1. ZrVSi2 [Pmn21]: PET-OMat-S (machine-learned potential) energy of formation -0.64 eV/atom
2. beta-GaSe [P63/mmc], sheet, 1 layer: PET-OMat-S (machine-learned potential) (remark: doubtful: it includes the strain energy of another functional's geometry) energy of formation -0.58 eV/atom
3. NiSe (nickel(II) selenide) [No. 129], two-dimensional structure, 1 layer thick: PET-OMat-S (machine-learned potential) (remark: doubtful: it includes the strain energy of another functional's geometry) energy of formation -0.19 eV/atom
4. Co1 Si1 V1 [No. 216]: GGA-PBEsol (remark: doubtful: it includes the strain energy of another functional's geometry) energy of formation -0.60 eV/atom